Fe1 Hf1 Zr2 [C2/m, #12] by DFT-r2SCAN → DOS at E_F with SOC 0.90 per eV per atom, E_coh (SOC) 5.45 eV atom⁻¹
Ba1 Bi1 Mg1 O6 Sr1 [F4̄3m, #216] by DFT-r2SCAN → O 2p orbital occupancy per atom 5.2, O 2p-band center vs. E_F (occupied states) -1.59 eV
F12 Mn3 Na1 Rb2 [P1̄, #2] by r2SCAN+U → opposite-spin valence band edge below the VBM 2.36 eV, CBM offset between the two spin channels 1.89 eV
Bi12 O20 Si1 [I23, #197] by r2SCAN shifted to the HSE06 gap with spin–orbit coupling → E_onset (direct absorption, α = 10/μm) 4.02 eV, α_direct at λ = 589 nm 0.00 per μm, ideal solar cell efficiency for a 0.5 μm thick absorber with direct absorption only 1.0 %
Ag1 Br6 K1 Tc1 [P3̄1c, #163] by r2SCAN+rVV10 → principal EFG component V_zz at the K site -0.25 ×10²¹ V/m², EFG asymmetry (K) 0.04, magnitude of the K quadrupole coupling constant 0.360 MHz, highest pure quadrupole resonance frequency of potassium 0.180 MHz, principal EFG component V_zz at the Ag site 1.75 ×10²¹ V/m², EFG asymmetry (Ag) 0.00
Al2Te5 [I4/m] by r2SCAN+rVV10 shifted to the HSE06 gap → long-wavelength refractive index 3.40, optical dielectric constant 11.6, refractive index at 589 nm 4.94, long-wavelength refractive-index anisotropy 0.877, birefringence value (Δn) at λ = 589 nm 2.504, E_onset (direct absorption, α = 1/μm) 2.01 eV
Pd6 Sn1 Ti5 [Immm, #71], 119Sn Mössbauer spectroscopy by DFT-r2SCAN → δ(Sn) relative to CaSnO₃ or SnO₂ 1.55 mm/s, tin quadrupole splitting Δ -0.81 mm/s, principal EFG component V_zz at the Sn site 9.70 ×10²¹ V/m², EFG asymmetry (Sn) 0.21
Zn7(SO4)2(OH)10 [P-1] by DFT-r2SCAN → incompressibility 66 GPa
O8 Ru1 Tl1 V2 [C2/m, #12] by DFT-r2SCAN → conduction-band effective mass 2.10 m0
Al5 Po3 Sb3 [Pmm2, #25] by r2SCAN+rVV10 → cell volume per atom 31.7 Å^3/atom
Ce1 Cs3 F7 [Cm, #8] by DFT-r2SCAN → average Bader volume of Cs 36.6 Å3, average Bader volume of Ce 15.5 Å3, average Bader volume of F 17.2 Å3
Bi1 Br4 In1 [C2/c, #15] by r2SCAN+rVV10 → formation energy relative to the convex hull 100 meV/atom, cohesive energy (E_coh) 2.61 eV atom⁻¹, calculated density 4.90 g/cm³, SOC-corrected formation energy -0.690 eV atom⁻¹
AgIrF5 [C2/c] by DFT-r2SCAN → average QTAIM charge of Ag 0.91 e, average QTAIM charge of Ir 2.13 e, average QTAIM charge of F -0.61 e
F12 Mg3 Rb2 Y1 [R3̄m, #166] by DFT-r2SCAN → J_s 0.040 T, electron spin polarisation at ε_F -100 %
Ag1 N1 Pa1 Sb1 [P4/nmm, #129] by DFT-r2SCAN → Sb 5s orbital occupancy per atom 1.5, Sb 5s-band center vs. E_F (occupied states) -9.77 eV, Sb 5p orbital occupancy per atom 3.7, Sb 5p-band center vs. E_F (occupied states) -2.85 eV, N 2p orbital occupancy per atom 3.7, N 2p-band center vs. E_F (occupied states) -4.40 eV
Cu6 Sn5 Y3 [Immm, #71] by DFT-r2SCAN → DOS at E_F with SOC 0.26 per eV per atom